Computed values

LaGa₆Zn (P4/mmm, no. 123) / HSE06 / ΔHf: -0.4 eV/atom